First-principles data

We ran GGA-PBEsol on ordered Ba0.5Ca0.5Al2Ga2 (Cmmm) (remark: doubtful: it includes the strain energy of another functional's geometry) and found that its energy of mixing from BaCaAl8 and BaCaGa8 in the Cmmm structure is -56.58 meV/atom.